Simulation summary

- non-crystalline germanium-antimony-selenium (11 at.% Ge, 8 at.% Sb and 81 at.% Se): r2SCAN+rVV10 (remark: a learned potential made the glass) ρ 4.436 g/cm3, E 14.1 GPa, mean coordination number (MCN) 2.31, average bond length 2.426 Å, formation energy E_f -0.0665 eV per atom
- non-crystalline Ta₂₁.₂Sr₁₃O₆₅.₉: r2SCAN with HSE06's shift (remark: a learned potential made the glass) calculated Tauc band gap 4.96 eV, refractive index at a wavelength of 633 nm 1.960
- non-crystalline Nb₂₃.₅Al₇O₆₉.₄: r2SCAN (remark: a learned potential made the glass) static relative permittivity 16.6
- amorphous cobalt-molybdenum-boron (81 at.% Co, 9 at.% Mo and 10 at.% B): r2SCAN (remark: a learned potential made the glass) ρ 8.845 g/cm3, mean coordination number (MCN) 12.4, average bond length 2.491 Å, formation energy E_f 0.120 eV per atom
- non-crystalline indium-arsenic-selenium (19 at.% In, 27 at.% As and 54 at.% Se): r2SCAN (remark: a learned potential made the glass) static relative permittivity 17.0
- non-crystalline Hf₂₀.₇Ge₁₀.₃Si₂.₃O₆₆.₇: r2SCAN+rVV10 (remark: a learned potential made the glass) ρ 7.242 g/cm3, E 117 GPa, mean coordination of the cations 5.62, average bond length 2.009 Å, formation energy E_f -3.03 eV per atom
- amorphous Ta64Zr36 oxide: r2SCAN+rVV10 (remark: a learned potential made the glass) ρ 7.010 g/cm3, E 102 GPa, mean coordination of the cations 5.99, average bond length 2.024 Å, formation energy E_f -3.23 eV per atom
- non-crystalline silver-germanium-tellurium (19 at.% Ag, 43 at.% Ge and 38 at.% Te): r2SCAN with HSE06's shift (remark: a learned potential made the glass) refractive index at a wavelength of 1550 nm 5.062
- amorphous Si70Zn24Al6 oxide: r2SCAN with HSE06's shift (remark: a learned potential made the glass) calculated Tauc band gap 4.95 eV, refractive index at a wavelength of 633 nm 1.532
- non-crystalline arsenic-antimony-tellurium (9 at.% As, 60 at.% Sb and 31 at.% Te): r2SCAN with HSE06's shift (remark: a learned potential made the glass) refractive index at a wavelength of 1550 nm 5.829
- non-crystalline In₂₆.₄Si₅.₁W₄.₇O₆₃.₈: r2SCAN (remark: a learned potential made the glass) static relative permittivity 15.2
- non-crystalline SiB₀.₁₁₉N₀.₅₇₆ (2.603 g/cm3): r2SCAN (remark: a learned potential made the glass) static relative permittivity 13.9
- amorphous Sb40Se31Te29: r2SCAN with HSE06's shift (remark: a learned potential made the glass; this method failed a lab check: Tauc gap, between like materials) calculated Tauc band gap 0.907 eV
- non-crystalline Y₂₆.₁Hf₉.₇Si₃.₁O₅₃.₈N₇.₃: r2SCAN (remark: a learned potential made the glass) static relative permittivity 17.9
- non-crystalline In₂₈Zn₁₅.₁O₅₇: r2SCAN (remark: a learned potential made the glass) static relative permittivity 15.7
- non-crystalline Al₂₈.₄Si₁₂.₈O₄₀N₁₈.₈: r2SCAN with HSE06's shift (remark: a learned potential made the glass) calculated Tauc band gap 4.86 eV, refractive index at a wavelength of 633 nm 1.794